DFT results

| Crystal | Symmetry | Functional | Result |
|---|---|---|---|
| vanadium dioxide | I4/m | r2SCAN+U | average self-force constant of V 359 N/m; average self-force constant of O 227 N/m |
| NiO2Zn | R-3m | r2SCAN+U | average self-force constant of Zn 139 N/m; average self-force constant of Ni 196 N/m; average self-force constant of O 152 N/m |
| Cs2I6O18Sn | R-3 | r2SCAN meta-GGA | average self-force constant of Cs 45 N/m; average self-force constant of Sn 403 N/m; average self-force constant of I 598 N/m; average self-force constant of O 216 N/m |
| C2K2Pt | P-3m1 | r2SCAN meta-GGA | average self-force constant of K 32 N/m; average self-force constant of Pt 224 N/m; average self-force constant of C 512 N/m |
| tricadmium silicate | P4/nmm | r2SCAN meta-GGA | average self-force constant of Cd 132 N/m; average self-force constant of Si 712 N/m; average self-force constant of O 239 N/m |
| AlF6FrNi | Imma | r2SCAN+U | average self-force constant of Fr 33 N/m; average self-force constant of Ni 234 N/m; average self-force constant of Al 390 N/m; average self-force constant of F 142 N/m |
| ordered AlSb0.5As0.5 | I-42d | r2SCAN+rVV10 | average self-force constant of Al 146 N/m; average self-force constant of Sb 157 N/m; average self-force constant of As 167 N/m |
| Ca2FP | Pmmn | r2SCAN meta-GGA | average self-force constant of Ca 95 N/m; average self-force constant of P 96 N/m; average self-force constant of F 71 N/m |
| AgBaLaS3 | Pnma | r2SCAN+rVV10 | average self-force constant of Ag 69 N/m; average self-force constant of Ba 62 N/m; average self-force constant of La 126 N/m; average self-force constant of S 90 N/m |
| Ge2S5 | P-1 | r2SCAN+rVV10 | average self-force constant of Ge 260 N/m; average self-force constant of S 156 N/m |
| CaIrO3-type magnesium metasilicate | - | r2SCAN meta-GGA | average self-force constant of Mg 161 N/m; average self-force constant of Si 481 N/m; average self-force constant of O 307 N/m |
| CaMg14NiO16 | Pmmm | r2SCAN+U | average self-force constant of Ca 298 N/m; average self-force constant of Mg 178 N/m; average self-force constant of Ni 221 N/m; average self-force constant of O 192 N/m |
| Ba2EuNbO6 | C2/c | r2SCAN meta-GGA | average self-force constant of Ba 87 N/m; average self-force constant of Eu 235 N/m; average self-force constant of Nb 395 N/m; average self-force constant of O 142 N/m |
| Ba3H12Ir2 | P-3m1 | r2SCAN meta-GGA | average self-force constant of Ba 75 N/m; average self-force constant of Ir 506 N/m; average self-force constant of H 92 N/m |
| hafnium dodecaboride | Fm-3m | r2SCAN meta-GGA | average self-force constant of Hf 79 N/m; average self-force constant of B 342 N/m |
| Pb2(BO3)F | P63/m | r2SCAN meta-GGA | average self-force constant of Pb 131 N/m; average self-force constant of B 587 N/m; average self-force constant of O 288 N/m; average self-force constant of F 39 N/m |
| BBrN2Sr2 | R-3m | r2SCAN meta-GGA | average self-force constant of Sr 104 N/m; average self-force constant of B 566 N/m; average self-force constant of N 346 N/m; average self-force constant of Br 42 N/m |
| B2CoO6Sn | R-3 | r2SCAN+U | average self-force constant of Co 162 N/m; average self-force constant of Sn 421 N/m; average self-force constant of B 621 N/m; average self-force constant of O 349 N/m |
| CaMnOSe | Cmc21 | r2SCAN meta-GGA | average self-force constant of Ca 97 N/m; average self-force constant of Mn 142 N/m; average self-force constant of O 158 N/m; average self-force constant of Se 96 N/m |
| GaNiS2 | I212121 | r2SCAN meta-GGA | average self-force constant of Ni 98 N/m; average self-force constant of Ga 166 N/m; average self-force constant of S 169 N/m |
| ordered Ga0.875Al0.125Sb | F-43m | r2SCAN+rVV10 | average self-force constant of Ga 129 N/m; average self-force constant of Al 139 N/m; average self-force constant of Sb 154 N/m |
| ordered AgInTe0.5Se1.5 | C2 | r2SCAN+rVV10 | average self-force constant of Ag 49 N/m; average self-force constant of In 130 N/m; average self-force constant of Te 116 N/m; average self-force constant of Se 117 N/m |
| ordered Ba3.5Ca0.5IrO6 | R32 | r2SCAN meta-GGA | average self-force constant of Ba 104 N/m; average self-force constant of Ca 140 N/m; average self-force constant of Ir 512 N/m; average self-force constant of O 124 N/m |
| AgZn2BO4 | I-42m | r2SCAN meta-GGA | average self-force constant of Ag 82 N/m; average self-force constant of Zn 155 N/m; average self-force constant of B 434 N/m; average self-force constant of O 271 N/m |